C_Si defect in the first atomic layer of Si-terminated t-WSi2(112), C does not stay on-site when relaxed by rev-vdW-DF2 -> distance from C to the nearest W 2.36 Å